ZrSi (Cmcm, orthorhombic), Si(i) center | r2SCAN meta-GGA (remark: not checked against measurements; a lower path may exist) | ΔVm (b axis) 10.9 Å^3 | Vineyard prefactor for migration along b 29 THz | unstable-mode frequency (magnitude) at the saddle point for diffusion along the b axis 3.1 THz
ScAl (Pm-3m, cubic), Al(i) center | r2SCAN meta-GGA (remark: not checked against measurements) | migration volume ΔVm -1.4 Å^3 | effective attempt frequency ν* from the Vineyard formula 27 THz